Simulation summary

| Compound | Symmetry | experiment | Method | Result |
|---|---|---|---|---|
| Se | P3₁21 | Se (amorphous, vitreous): formation enthalpy = 5 kJ/mol (298 K, relative to gray Se) | r2SCAN+D3 | formation energy per atom 0.20 eV/atom |
| scandium molybdenum nitride (ScMoN₂) | P6₃/mmc | - | r²SCAN | net spin moment 0.00 Bohr magnetons per atom |